Computed values

* Si–N bond cleavage by aqueous HF2⁻ in the silicon nitride cluster model Si(NHSiH3)2(NH2)-NHSiH3, 3 further explicit waters, etchant at 1 mol/L, associative path: ωB97M-V/SMD//B3LYP-D4 (remark: this method missed its lab check) electronic energy of the reactant complex relative to the separated reactants -50.7 kJ/mol, electronic energy of the first transition state relative to the separated reactants (Si-F forms) -43.9 kJ/mol, electronic energy of the first intermediate relative to the separated reactants (adduct) -116.4 kJ/mol, electronic energy of the second transition state relative to the separated reactants (2 H transfers) -31.1 kJ/mol, electronic energy of the second intermediate relative to the separated reactants (adduct) -39.2 kJ/mol, electronic energy of the third transition state relative to the separated reactants (H transfer) -31.3 kJ/mol
* the aqueous oxidation of the Si-Si bond of Si(SiH3)(OH)F-SiH3 (a cluster model of silicon) by peracetic acid, 3 further explicit waters, etchant at 1 mol/L, multistep oxidation: ωB97M-V/SMD//B3LYP-D4 (remark: this method missed its lab check) electronic energy of the reactant complex relative to the separated reactants -42.6 kJ/mol, electronic energy of the first transition state relative to the separated reactants (Si-O forms and H transfer) -14.3 kJ/mol, electronic energy of the intermediate relative to the separated reactants (adduct) -19.7 kJ/mol, electronic energy of the second transition state relative to the separated reactants (Si-O forms, Si-Si breaks and O-O breaks) 0.4 kJ/mol, electronic energy of the product complex relative to the separated reactants -604.2 kJ/mol
* the aqueous oxidation of the Ga-As bond of Ga(OH)2(H2O)-AsH2 (a cluster model of GaAs) by H2O2, 2 further explicit waters, etchant at 1 mol/L, multistep oxidation: ωB97M-V/SMD//B3LYP-D4 (remark: this method missed its lab check; includes the metal's uptake of water; the metal may hold too few waters) electronic energy of the reactant complex relative to the separated reactants -67.0 kJ/mol, electronic energy of the intermediate relative to the separated reactants (with the bond whole and no new group other than water on the metal after the oxidant has split) -341.9 kJ/mol, electronic energy of the second transition state relative to the separated reactants (Ga-O forms and Ga-As breaks) -324.2 kJ/mol, electronic energy of the product complex relative to the separated reactants -373.8 kJ/mol
* aqueous cleavage of the Si-Si bond of Si(OSiH3)2(SiH3)-SiH3 (a cluster model of silicon under its native oxide) by water, 3 further explicit waters, in pure water, direct path with no adduct: ωB97M-V/SMD//B3LYP-D4 (remark: this method missed its lab check) electronic energy of the reactant complex relative to the separated reactants -25.5 kJ/mol, electronic energy of the first transition state relative to the separated reactants (Si-O forms, Si-Si breaks and H transfer) 44.3 kJ/mol, electronic energy of the intermediate relative to the separated reactants (with the bond broken and a new group on the center) 26.8 kJ/mol, electronic energy of the second transition state relative to the separated reactants (3 H transfers) 35.3 kJ/mol, electronic energy of the product complex relative to the separated reactants -143.3 kJ/mol